Simulation summary

Nb-Rh-Ni compound Nb2Rh3Ni3 (space group Pmmm), neutral Ni antisite on the Rh site (NiRh) (site 1 of 3), 32-atom host supercell by r2SCAN => electronic density of states near the Fermi level (within about 0.4 eV) 0.541 states/eV per atom
CaMg5La2 (space group C2/m), neutral Mg vacancy (next to 4 Ca and 8 Mg), 32-atom cell by r2SCAN+rVV10 => electronic density of states near the Fermi level (within about 0.4 eV) 0.816 states/eV per atom
Mg3La4 (space group Cmmm) by PBEsol => electronic density of states near the Fermi level (within about 0.4 eV) 1.383 states/eV per atom
Zr-V-Pt compound ZrVPt6 (space group P4/mmm) by TASK => electronic density of states near the Fermi level (within about 0.4 eV) 0.695 states/eV per atom, spin polarization near the Fermi level 56.06 %, maximum local spin moment 2.089 μ_B